compound; space group; method; cell volume per atom [Å^3/atom]
Zn4NiPtSc2; Amm2; r2SCAN+rVV10; 15.9